Computed values

DFT (r2SCAN) predicts that CoFeRhSe4 (space group P4122, no. 91) has a minimum Co–Se interatomic distance of 2.39 Å, a minimum Fe–Se interatomic distance of 2.42 Å and a minimum Rh–Se interatomic distance of 2.48 Å.
DFT (r2SCAN) predicts that NiGa2Al6 (space group P-62m, no. 189) has a shear modulus of elasticity of 59.1 GPa, an elastic modulus of 145 GPa, a Poisson's ratio of 0.23, a crystal density of 4.20 g/cc, a B of 87.6 GPa and a universal anisotropy factor AU of 0.23.
DFT (r2SCAN) gives ZrTiPdCu (space group P4mm, no. 99) a zirconium 4d density of states at the Fermi energy per eV per zirconium atom of 0.56, a titanium 3d density of states at the Fermi energy per eV per titanium atom of 0.81, a palladium 4d density of states at the Fermi energy per eV per palladium atom of 0.11 and a copper 3d density of states at the Fermi energy per eV per copper atom of 0.045.
r²SCAN+rVV10 gives La5Sb3 (space group P63/mcm) a bulk modulus B of 56 GPa.
DFT (r2SCAN) gives La2YPt2 (space group P4/mbm, no. 127) a L* (CIELAB colour) of 75, an a* (CIELAB colour) of 7, a yellowness (b*) of 6 and a CIELAB chroma of 9.
r²SCAN+U gives CuCrTeO6 (space group P42nm, no. 102) a minimum Te–O interatomic distance of 1.92 Å, a minimum Cr–O interatomic distance of 1.95 Å and a minimum Cu–O interatomic distance of 1.97 Å.
r²SCAN+rVV10 predicts that PmCuPBr (space group R-3m) has an energy spacing of the two uppermost valence bands of 0.00 eV.
r²SCAN shifted to the HSE06 gap gives InSbO4 (space group P21/c, no. 14) an E_onset (direct absorption, α = 1/μm) of 3.16 eV, a calculated onset–gap separation (E_onset − E_gap) of 0.22 eV, an E_onset (direct absorption, α = 10/μm) of 4.69 eV, an absorption coefficient at 589 nm from direct transitions of 0.00 per μm and an ideal solar cell efficiency η (thickness L = 0.5 μm, direct absorption) of 3.3 %.
r²SCAN+rVV10 gives Ag2GeTeS2 (space group Imm2, no. 44) a shear modulus of elasticity of 12.4 GPa, an elastic modulus of 34.7 GPa, a Poisson's ratio of 0.40, a crystal density of 5.35 g/cc, a B of 56.4 GPa and a universal anisotropy factor AU of 1.5.
DFT (r2SCAN) gives Ca2PdSi2 (space group C2/m) a shear modulus of elasticity of 41.3 GPa, an elastic modulus of 104 GPa, a Poisson's ratio of 0.27, a crystal density of 3.87 g/cc, a B of 74.2 GPa and a universal anisotropy factor AU of 0.27.
DFT (r2SCAN) gives AlTaO4 (space group I41/a) an elastic stiffness C16 of 33.0 GPa.
DFT (r2SCAN) gives Y2RhAgAl4 (space group Amm2, no. 38) an ε″ (interband, 0.5 eV) of 47, an ε″ (interband, 0.75 eV) of 29, an ε″ (interband, 1 eV) of 22, an ε″ (interband, 1.25 eV) of 28, an ε″ (interband, 1.5 eV) of 27 and an ε″ (interband, 2 eV) of 18.
DFT (r2SCAN) predicts that Ta2VW (space group Fm-3m, no. 225) has an unscreened free-carrier plasma energy ħω_p of 4.99 eV, a lowest bulk plasmon energy of 15.02 eV, a solar absorptance at zero transmittance of 39 %, a visible light transmittance of a 10 nm film of 25 % and an absorptive part ε2 of the interband dielectric function averaged from 800 to 2500 nm of 46.
r²SCAN+rVV10 predicts that Au2GeTe2 (space group P21/c, no. 14) has a per-atom electron population of the occupied Au(5d) states of 9.6, a DOS-weighted average of E − E_VBM over occupied Au 5d states of -4.45 eV, a per-atom electron population of the occupied Ge(4s) states of 1.8, a DOS-weighted average of E − E_VBM over occupied Ge 4s states of -7.70 eV, a per-atom electron population of the occupied Ge(4p) states of 2.4 and a DOS-weighted average of E − E_VBM over occupied Ge 4p states of -3.67 eV.
DFT (r2SCAN) gives Er2NiSn6 (space group Cmmm, no. 65) a V/N of 23.7 Å^3/atom.
DFT (r2SCAN) gives Zr2GaP (space group Cmcm, no. 63) a per-atom electron population of the occupied P(3p) states of 3.8 and an EF-referenced center of mass of the occupied P 3p partial DOS of -4.04 eV.
DFT (r2SCAN) gives CaPdAu4 (space group F-43m) a calcium 3d density of states at the Fermi energy per eV per calcium atom of 0.15, a palladium 4d density of states at the Fermi energy per eV per palladium atom of 0.17 and a gold 5d density of states at the Fermi energy per eV per gold atom of 0.056.
DFT (r2SCAN) predicts that SrCdInGa2 (space group I-4m2, no. 119) has a reflection dip wavelength λ_dip of 410 nm and a dip reflectance of 57 %.
DFT (r2SCAN) gives Sc3AuGa5 (space group P-62m, no. 189) a formation enthalpy of -0.69 eV/atom.
r²SCAN+rVV10 predicts that Sr2Pt3AgBi4 (space group P-4m2, no. 115) has a R at λ = 450 nm of 43 %, a R at λ = 550 nm of 40 %, a R at λ = 633 nm of 48 % and a R at λ = 650 nm of 51 %.
DFT (r2SCAN) predicts that Ti5VGa6 (space group Immm) has a minimum Ti–Ga interatomic distance of 2.74 Å, a minimum Ti–V interatomic distance of 2.74 Å, a closest Ga–Ga contact distance of 2.76 Å and a closest Ti–Ti contact distance of 2.77 Å.
r²SCAN+rVV10 gives C10H11CoNO8 (space group P21, no. 4) a calculated smallest direct gap of 1.62 eV.
DFT (r2SCAN) gives Li2Sr3Zn2P4 (space group P-3m1) an average QTAIM charge of Li of 0.84 e, an average QTAIM charge of Sr of 1.41 e, an average QTAIM charge of Zn of 0.63 e and an average QTAIM charge of P of -1.80 e.
r²SCAN+U gives Cu2Mn2O7 (space group Fdd2, no. 43) a formation enthalpy of -1.09 eV/atom.
DFT (r2SCAN) gives Nb4SnC2Sb (space group P-6m2, no. 187) a N(EF) with SOC of 0.52 per eV per atom.
hybrid DFT (HSE06) predicts that Na5SnAs3 (space group P21/c, no. 14) has a calculated smallest direct gap of 1.13 eV, a calculated band gap with SOC of 1.07 eV and a calculated smallest direct gap including spin–orbit coupling (SOC) of 1.07 eV.
DFT (r2SCAN) gives ScMgZr2C (space group P4/mmm, no. 123) a shear modulus of elasticity of 85.7 GPa, an elastic modulus of 205 GPa, a Poisson's ratio of 0.19, a crystal density of 4.51 g/cc, a B of 111 GPa and a universal anisotropy factor AU of 0.07.
DFT (r2SCAN) predicts that FeCoNiIr (space group Pmmm) has a L* (CIELAB colour) of 85, an a* (CIELAB colour) of 0.00, a yellowness (b*) of 4 and a CIELAB chroma of 4.
r²SCAN+rVV10 gives K3NpSn2Te6 (space group C2/m) a calculated band gap with SOC of 0.00 eV.
DFT (r2SCAN) predicts that YRh6Zn5 (space group Immm, no. 71) has an unscreened free-carrier plasma energy ħω_p of 4.70 eV, a smallest principal value of unscreened ħω_p of 4.25 eV, a lowest bulk plasmon energy of 12.87 eV, a −ε1/ε2 at 633 nm of 0.04, a solar absorptance at zero transmittance of 41 % and a visible light transmittance of a 10 nm film of 28 %.
DFT (r2SCAN) gives CeCoAl (space group C2/m, no. 12) a density of states at the Fermi energy of 0.71 per eV per atom.
hybrid DFT (HSE06) gives Ag2PdCl2F2 (space group Cmce) a calculated bandgap energy of 2.45 eV.